Hf2ZrInC in P4/mmm by r²SCAN → states at the Fermi level per eV per atom of its element (Hf 5d) 0.66, states at the Fermi level per eV per atom of its element (Zr 4d) 0.80, states at the Fermi level per eV per atom of its element (In 5s) 0.001, states at the Fermi level per eV per atom of its element (In 5p) 0.034, states at the Fermi level per eV per atom of its element (C 2p) 0.051
YRhAs (yttrium rhodium arsenide) in P-62m by r²SCAN → states at the Fermi level per eV per atom of its element (Y 4d) 0.55, states at the Fermi level per eV per atom of its element (Rh 4d) 0.95, states at the Fermi level per eV per atom of its element (As 4s) 0.038, states at the Fermi level per eV per atom of its element (As 4p) 0.30
intermetallic MgRhIrZn in F-43m by r²SCAN → states at the Fermi level per eV per atom of its element (Rh 4d) 0.84, states at the Fermi level per eV per atom of its element (Ir 5d) 0.87, states at the Fermi level per eV per atom of its element (Zn 3d) 0.032
Ba2MnSe4 (barium manganese selenide) in Pnma by r2SCAN+rVV10 → states at the Fermi level per eV per atom of its element (Ba 5d) 0.065, states at the Fermi level per eV per atom of its element (Mn 3d) 0.52, states at the Fermi level per eV per atom of its element (Se 4p) 0.31
intermetallic Ni6Cu5In in P2/m by r²SCAN → states at the Fermi level per eV per atom of its element (Ni 3d) 0.91, states at the Fermi level per eV per atom of its element (Cu 3d) 0.21, states at the Fermi level per eV per atom of its element (In 5s) 0.096, states at the Fermi level per eV per atom of its element (In 5p) 0.20
BaNb4O6 (barium niobium oxide) in P4/mmm by r²SCAN → states at the Fermi level per eV per atom of its element (Ba 5d) 0.031, states at the Fermi level per eV per atom of its element (Nb 4d) 0.48, states at the Fermi level per eV per atom of its element (O 2p) 0.044
intermetallic Ba3In2Al2 in C2/m by r²SCAN → states at the Fermi level per eV per atom of its element (Ba 5d) 0.48, states at the Fermi level per eV per atom of its element (In 5s) 0.022, states at the Fermi level per eV per atom of its element (In 5p) 0.64, states at the Fermi level per eV per atom of its element (Al 3p) 0.36
BaZn3Sb3 (barium zinc antimonide) in P6_3/m by r2SCAN+rVV10 → states at the Fermi level per eV per atom of its element (Ba 5d) 0.15, states at the Fermi level per eV per atom of its element (Zn 3d) 0.020, states at the Fermi level per eV per atom of its element (Sb 5s) 0.009, states at the Fermi level per eV per atom of its element (Sb 5p) 0.72
Ca2AgGe3 (calcium silver germanide) in Fmmm by r²SCAN → states at the Fermi level per eV per atom of its element (Ca 3d) 0.19, states at the Fermi level per eV per atom of its element (Ag 4d) 0.019, states at the Fermi level per eV per atom of its element (Ge 4s) 0.010, states at the Fermi level per eV per atom of its element (Ge 4p) 0.15
intermetallic Sc6Ni5Pd in Cmmm by r²SCAN → states at the Fermi level per eV per atom of its element (Sc 3d) 0.55, states at the Fermi level per eV per atom of its element (Ni 3d) 0.46, states at the Fermi level per eV per atom of its element (Pd 4d) 0.17
BaPd4Ga8 in I4/mmm by r²SCAN → states at the Fermi level per eV per atom of its element (Ba 5d) 0.51, states at the Fermi level per eV per atom of its element (Pd 4d) 0.26, states at the Fermi level per eV per atom of its element (Ga 4s) 0.077, states at the Fermi level per eV per atom of its element (Ga 4p) 0.22
Ti4C2AsSe in P-6m2 by r²SCAN → states at the Fermi level per eV per atom of its element (Ti 3d) 0.66, states at the Fermi level per eV per atom of its element (C 2p) 0.058, states at the Fermi level per eV per atom of its element (As 4s) 0.010, states at the Fermi level per eV per atom of its element (As 4p) 0.30, states at the Fermi level per eV per atom of its element (Se 4p) 0.068
V2Cr3Si3 (vanadium chromium silicide) in Ibam by r²SCAN → states at the Fermi level per eV per atom of its element (V 3d) 0.88, states at the Fermi level per eV per atom of its element (Cr 3d) 0.73, states at the Fermi level per eV per atom of its element (Si 3p) 0.12
Mg15In4Sn in P4/mmm by r²SCAN → states at the Fermi level per eV per atom of its element (In 5s) 0.065, states at the Fermi level per eV per atom of its element (In 5p) 0.68, states at the Fermi level per eV per atom of its element (Sn 5s) 0.040, states at the Fermi level per eV per atom of its element (Sn 5p) 0.42
ScFePd6 in P4/mmm by r²SCAN → states at the Fermi level per eV per atom of its element (Sc 3d) 0.36, states at the Fermi level per eV per atom of its element (Fe 3d) 0.32, states at the Fermi level per eV per atom of its element (Pd 4d) 0.51
LaAu2AlSn in P4/nmm by r²SCAN → states at the Fermi level per eV per atom of its element (La 5d) 0.68, states at the Fermi level per eV per atom of its element (La 4f) 0.099, states at the Fermi level per eV per atom of its element (Au 5d) 0.076, states at the Fermi level per eV per atom of its element (Al 3p) 0.28, states at the Fermi level per eV per atom of its element (Sn 5s) 0.032, states at the Fermi level per eV per atom of its element (Sn 5p) 0.32